Calculated properties

| Compound | Symmetry | Case | experiment | Method | Remark | Result |
|---|---|---|---|---|---|---|
| HfSnS2Se2 | Pm | - | - | r2SCAN+rVV10 | doubtful: it includes the strain energy of another functional's geometry | energy of formation -1.05 eV per atom |
| (010) Ge$_2$NPO surface | Cc | 9.3 Å thick | - | HSE06@PBE | - | ionization potential 6.24 eV |
| Y2InN3 | Immm | - | - | PBE | - | lattice constant a 3.441 Å; lattice constant b 4.882 Å; lattice constant c 10.16 Å |
| MgO | - | (0001)-oriented film, approx. thickness 11 Å, Zn instead of the outermost Mg | - | LDA | - | ionization potential 6.21 eV |
| CuAl | P4/mmm | - | CuAl (η2, C2/m): formation enthalpy = -39.9 kJ/mol | PBEsol | - | energy of formation -0.16 eV per atom |
| (10$\bar{1}$0) CoRe$_3$ surface | P6$_3$/mmc | 9.2 Å thick | - | PBEsol | doubtful: it includes the strain energy of another functional's geometry | surface energy 3.82 J/m² |
| Ir$_3$RuO$_8$ | Cmmm | neutral O vacancy ($\mathrm{V_{O}}$) (site 2 of 3), 24-site supercell, all Δμ = 0 relative to the elemental phases | - | MACE-MPA-0 (machine-learned potential) | - | defect formation energy 3.79 eV |
| MgCdS2 | R3m | Cl substituting for S (next to 1 Cd and 3 Mg), 1 in 14 | - | SCAN | doubtful: it includes the strain energy of another functional's geometry | substitution energy 1.32 eV |